Simulation summary

* Au$_4$Ti [I4/m], +1.5% [110] uniaxial strain: EAM (force field) strain energy per atom 0.659 meV per atom, uniaxial stress (tension positive) 0.774 GPa
* O$_2$Sn [Fd$\bar{3}$m], -3.6% [110] uniaxial strain: DFT (r2SCAN) strain energy per atom 10.33 meV per atom, uniaxial stress (tension positive) -5.993 GPa
* rock-salt CdS [Fm-3m], +2.4% biaxial strain in the (111) plane: DFT (LDA) strain energy per atom 9.006 meV per atom, average in-plane normal stress (+ tensile, − compressive) 3.025 GPa
* GaIn$_3$N$_2$Sb$_2$ [Pm], +2.4% [001] uniaxial strain: DFT (r2SCAN) (remark: doubtful) strain energy per atom 1.668 meV per atom
* ScV$_2$ [P6/mmm], biaxially strained by +2% in the (0001) plane: hybrid DFT (HSE06) (remark: doubtful) strain energy per atom 11.47 meV per atom
* NaSbZn [P4/nmm], +3% equibiaxial strain in (001), other strain components zero: MACE-MPA-0 (machine-learned potential) strain energy per atom 9.574 meV per atom, average in-plane normal stress (+ tensile, − compressive) 1.909 GPa
* stannite Cu$_2$HgS$_4$Sn, uniaxial [100] strain of -4.5%, laterally clamped: PET-OMAD-S (machine-learned potential) strain energy per atom 12.06 meV per atom, uniaxial stress (tension positive) -4.219 GPa
* V2InO6 [C2/m], +0.75% biaxial strain in the (001) plane: PET-OMat-S (machine-learned potential) strain energy per atom 1.128 meV per atom, average in-plane normal stress (+ tensile, − compressive) 1.989 GPa
* Cu3CS4 [I-42m], -0.5% uniaxial strain along [001]: HISS strain energy per atom 0.068 meV per atom, uniaxial stress (tension positive) -0.379 GPa
* Cu$_6$Sn [R$\bar{3}$m], biaxially strained by +0.75% in the (10$\bar{1}$0) plane: GFN1-xTB (tight binding) strain energy per atom 0.359 meV per atom, average in-plane normal stress (+ tensile, − compressive) 0.461 GPa
* SrPbGeSe4 [Ama2], +2.4% shear strain between [100] and [010]: DFT (LDA) strain energy per atom 0.752 meV per atom, σ$_{shear}$ 0.377 GPa
* Au$_4$BiIn$_2$Sb [Amm2], -0.8% [010] uniaxial strain: DFT (r2SCAN) (remark: doubtful) strain energy per atom 0.056 meV per atom
* Rh$_2$Si$_2$U [Fmmm], biaxially strained by +1.5% in the (110) plane: SevenNet-l3i5 (machine-learned potential) strain energy per atom 6.501 meV per atom, average in-plane normal stress (+ tensile, − compressive) 4.158 GPa
* I$_4$KSb [C2/m], biaxially strained by +0.75% in the (100) plane: MACE-MPA-0+D3(BJ) (machine-learned potential) strain energy per atom 0.319 meV per atom, average in-plane normal stress (+ tensile, − compressive) 0.151 GPa
* ε-FeSi, biaxially strained by -1.5% in the (110) plane: N12 strain energy per atom 7.841 meV per atom, average in-plane normal stress (+ tensile, − compressive) -7.562 GPa
* CsCuNpS$_3$ [Cmcm], +1% [010] uniaxial strain: CHGNet 0.3.0 (machine-learned potential) strain energy per atom 0.144 meV per atom, uniaxial stress (tension positive) 0.181 GPa
* PSb$_3$Ti [Pm], +1% [010] uniaxial strain: PET-OMAD-S (machine-learned potential) strain energy per atom 0.374 meV per atom, uniaxial stress (tension positive) 0.535 GPa
* AsGa$_5$InSb$_5$ [P3m1], +2.4% [0001] uniaxial strain: DFT-PBEsol strain energy per atom 4.483 meV per atom, uniaxial stress (tension positive) 2.217 GPa
* AlFe$_3$Ti$_2$ [P4/mmm], +3% [001] uniaxial strain: PET-OMat-S (machine-learned potential) strain energy per atom 9.568 meV per atom, uniaxial stress (tension positive) 7.948 GPa
* Cs$_2$Li$_2$O$_4$Rh [Immm], biaxially strained by +3% in the (001) plane: DFT (r2SCAN) (remark: doubtful: two programs disagree under PBEsol) strain energy per atom 11.67 meV per atom
* D022 VPt3 [I4/mmm], -2% uniaxial strain along [001]: SevenNet-0 (machine-learned potential) strain energy per atom 2.143 meV per atom, uniaxial stress (tension positive) -2.213 GPa
* Bi$_2$O$_2$Se [I4/mmm], under +0.75% shear between [001] and [100]: DFT (r2SCAN) strain energy per atom 0.028 meV per atom, σ$_{shear}$ 0.060 GPa
* B$_2$Ce$_3$N$_3$Ni$_2$ [I4/mmm], +1% equibiaxial strain in (001), other strain components zero: PET-OMat-S (machine-learned potential) strain energy per atom 2.846 meV per atom, average in-plane normal stress (+ tensile, − compressive) 3.448 GPa
* Hf2TiVO8 [Pmm2], -0.8% uniaxial strain along [010]: PET-OMat-S (machine-learned potential) strain energy per atom 0.638 meV per atom, uniaxial stress (tension positive) -1.951 GPa